[PBEsol molecular dynamics] HfO2(-111) (monoclinic, clean surface), one impact of a neutral 25 eV Br atom, incident along the normal, aimed at a point 0.1 Å from the highest Hf atom, on a line that passes 1.69 Å from O at the top and 0.10 Å from Hf 0.9 Å below the top, slab at 0 K (remark: not checked against measurements; one trajectory, not a mean): exit energy of the reflected Br = 3.40 eV, E_f/Ei of the scattered Br = 13.6 %